Simulation summary

Within MACE-MPA-0 (machine-learned potential), Co2Ni2RuSi10 [No. 139] is found to have a C44 of 77.56 GPa and a ν_H of 0.373.